At the DFT-r2SCAN level, the orthorhombic Al2 Ir1 Sc1(001) surface (Cmcm) (film thickness 7.0 Å) shows a density of states within about 0.2 eV of the Fermi energy of 0.438 states/eV per atom.

At the DFT-PBEsol level, hexagonal Cu1 In3 La3 Pt2 (P-62m) shows an incompressibility of 89 GPa.